Simulation summary

## MgO (Fm-3m), B on Mg's site next to Sc on Mg's site
PBE0 results
transition level above valence band (+2/+1): 5.73 eV
transition level above valence band (+1/0): 6.16 eV
transition level above valence band (0/-1): 6.25 eV

## Ta2RhS6 (C2/m, monoclinic)
r2SCAN+rVV10 results
computed band gap with spin-orbit coupling: 0.00 eV

## (01-11)-oriented hexagonal Dy2O3 surface, O-terminated, with Dy beneath, from the bulk band edges
HSE06 hybrid DFT results
remark: 4f levels left out
electron affinity: 0.64 eV

## Y2ZnO4 (C2/m, monoclinic), point defect Y_Zn
r2SCAN with HSE06 band edges results
transition level above valence band (+1/-1): 3.40 eV
transition level below conduction band (+1/-1): 1.23 eV
transition level above valence band (-1/-2): 3.44 eV
transition level below conduction band (-1/-2): 1.19 eV
transition level above valence band (-2/-3): 3.56 eV
transition level below conduction band (-2/-3): 1.07 eV